Simulation summary

A zinc–selenium divacancy (Va_{Zn}–Va_{Se}) in zinc(II) selenide (charge 0) was studied in DFT-r2SCAN (remark: such values missed their lab check, which had only other elements), where its Se 3d binding-energy shift from the defect-free crystal in the initial-state approximation (average of 3 atoms 2.9 Å from the defect center) equals -0.80 eV, its Zn 2p binding-energy shift from the defect-free crystal in the initial-state approximation (average of 3 atoms 3.6 Å from the defect center) equals 0.60 eV, its Zn 2p binding-energy shift from the defect-free crystal in the initial-state approximation (average of 6 atoms 4.1 Å from the defect center) equals -0.23 eV, its Zn 2p binding-energy shift from the defect-free crystal in the initial-state approximation (average of 3 atoms 4.9 Å from the defect center) equals -0.34 eV and its ΔE_B(Se 3d) w.r.t. perfect bulk (initial-state approx., 1 atom, 5.1 Å from defect center) equals 0.32 eV.